First-principles data

PET-OMat-S (machine-learned potential) predicts that monoclinic Rh8AgAu [P2/m, No. 10] has a lowest zone-center optical phonon frequency (negative if imaginary) of 59.16 cm⁻¹.
DFT (PBEsol) predicts that hexagonal Mn2N [P6_3/mmc, No. 194] has a lowest zone-center optical phonon frequency (negative if imaginary) of 167.9 cm⁻¹.
DFT (PBEsol) predicts that BaSr4Ca4 [I4/mmm] has a lowest zone-center optical phonon frequency (negative if imaginary) of 55.21 cm⁻¹.
DFT (PBEsol) gives trigonal Ba2SrS3 [P-3m1, No. 164] a lowest zone-center optical phonon frequency (negative if imaginary) of 67.97 cm⁻¹, an average high-frequency dielectric constant of 4.987, a directionally averaged long-wavelength refractive index of 2.233 and a birefringence (n_e − n_o) of 0.004.
SevenNet-0 (machine-learned potential) predicts that tetragonal Cs2N3I [P4/mbm, No. 127] has a lowest zone-center optical phonon frequency (negative if imaginary) of 29.10 cm⁻¹.
MACE-MPA-0+D3(BJ) (machine-learned potential) predicts that Mg2CdI6 [C2/m] has a lowest zone-center optical phonon frequency (negative if imaginary) of 35.80 cm⁻¹.
DFT (PBEsol) gives monoclinic Cd2Ga3AlIn2 [C2/m, No. 12] a lowest zone-center optical phonon frequency (negative if imaginary) of 21.68 cm⁻¹.
MACE-MPA-0 (machine-learned potential) gives trigonal ordered Hf0.25Zr0.75Zn2 [P3m1, No. 156] a lowest zone-center optical phonon frequency (negative if imaginary) of 74.25 cm⁻¹.
DFT (PBEsol) gives orthorhombic Au2GaSn2 [Cmc2_1, No. 36] a lowest zone-center optical phonon frequency (negative if imaginary) of 26.71 cm⁻¹.
SevenNet-l3i5 (machine-learned potential) predicts that rhombohedral Pt3Se2 [R32, No. 155] has a lowest zone-center optical phonon frequency (negative if imaginary) of 58.95 cm⁻¹.
rev-vdW-DF2 predicts that trigonal GeGaBiSe [P3m1, No. 156] has a lowest zone-center optical phonon frequency (negative if imaginary) of 43.77 cm⁻¹.
rVV10 gives triclinic C2H6N10O2 [P-1, No. 2] (at 2 GPa) a lowest zone-center optical phonon frequency (negative if imaginary) of 69.65 cm⁻¹.